{"formula": "Br", "sg": "No. 166", "xc": "r2SCAN+D3", "theoretical density [g/cc]": 4.88, "signed distance to the hull of all other phases (positive above) [meV per atom]": 499, "DOS at EF [per eV per atom]": 1.12, "expt.": "Br2 (orthorhombic, Cmce): density 4.05 g/cm³ (123 K)"}